the BeTl2GeTe4 (001) surface (I-42m) (13.1 Å thick film) was studied in DFT-PBEsol, where its surface energy equals 0.56 J/m². YRh2Zn3 (P6/mmm) was studied in N12, where its density of states within about 0.4 eV of the Fermi level equals 0.648 states/eV per atom. the Sc2Se3 (010) surface (P2_1/m) (13.3 Å thick film) was studied in DFT (LDA), where its ionization potential equals 5.85 eV. Within hybrid DFT (HSE06), the ScPdIn2 (001) surface (Cmcm) (7.3 Å thick film) (remark: doubtful: the differences between the cells may be largely numerical noise or rounding) is found to have a work function of 3.99 eV. The neutral Si vacancy in TaNbSi2P2 (P4mm) (simulation box of 24 atoms) was studied in DFT-PBEsol, where its density of states within about 0.4 eV of the Fermi level equals 0.337 states/eV per atom. K2MnH6 (Fm-3m) was studied in hybrid DFT (HSE06) (remark: doubtful), where its hole mass (harmonic mean over directions) equals 2.909 m_e. Within BEEF-vdW, the (010) surface of SrZrPdTe3 (P21/m) (4.1 Å film) is found to have an electron affinity of 4.18 eV. Within HISS, the TaNi4Ga (100) surface (C2/m) (6.4 Å thick film) is found to have a work function of 4.75 eV. Within r2SCAN+SOC, a Ta atom occupying a Ge lattice site in Ni2Ge (P6_3/mmc) (dopant: Ta, 8.33%) is found to have a density of states within about 0.4 eV of the Fermi level of 0.538 states/eV per atom. Within hybrid DFT (HSE06), Ba2PtCuZn6 (R-3m) is found to have a density of states within about 0.2 eV of the Fermi level of 0.452 states/eV per atom. A sheet of Ti2PS2 (R-3m) (2 layers) was studied in HSE06+D3(BJ), where its density of states within about 0.2 eV of the Fermi level equals 0.379 states/eV per atom. Ir5CoAl4 (P4/mmm) was studied in DFT (r2SCAN), where its formation energy equals -0.81 eV per atom. Hf2ZrAgN (P2/m) was studied in TM, where its density of states within about 0.4 eV of the Fermi level equals 0.531 states/eV per atom. Within mTASK, Pb substituting for Bi (site 2 of 2) in ScBi2InO6 (R3) (1 in 8) is found to have a net spin moment of the cell of 1 μB and a largest spin moment on one atom of 0.211 μB. A substitutional Rh impurity in α-Bi (on 1 of 32 sublattice sites) was studied in OFR2 (remark: doubtful: it includes the strain energy of another functional's geometry), where its substitution energy equals 0.85 eV. A Fe atom occupying a Mn lattice site in CdMnBr4 (R-3m) (on 1 of 4 sublattice sites) was studied in r2SCAN+rVV10, where its net spin moment of the cell equals 19 μB and its largest spin moment on one atom equals 4.521 μB. ZrTiN (Pmmn) was studied in rev-vdW-DF2 (remark: doubtful: it includes the strain energy of another functional's geometry), where its formation energy equals -1.34 eV per atom. Within DFT (LDA), CuGeAsS (R3m) is found to have a density of states within about 0.2 eV of the Fermi level of 0.071 states/eV per atom. the CdInPSe (11-20) surface (R3m) (8.4 Å thick film) was studied in hybrid DFT (HSE06), where its electron affinity equals 3.90 eV. Within WC, Sr2Ni2Sb2N (P-1) is found to have a density of states within about 0.4 eV of the Fermi level of 0.588 states/eV per atom. Within rev-vdW-DF2, a Cd atom occupying a Sn lattice site in Ca3Ir4Sn4 (I-42m) (on 1 of 12 sublattice sites) (remark: doubtful: it includes the strain energy of another functional's geometry) is found to have a substitution energy of 0.98 eV. A film with its surfaces parallel to the (100) planes of Sc2Se (≈7 Å thick, Sc → Lu substitution at the outermost Sc sites) was studied in HSEsol (remark: doubtful: this k-mesh is coarse for a metal), where its work function equals 3.37 eV. The (001) surface of LaSe2 (P21/c) (4.2 Å film) was studied in DFT (LDA) (remark: doubtful: it includes the strain energy of another functional's geometry), where its surface energy equals 0.65 J/m². NbVMo2B4 (Amm2) was studied in hybrid DFT (HSE06), where its calculated band gap equals 0.00 eV.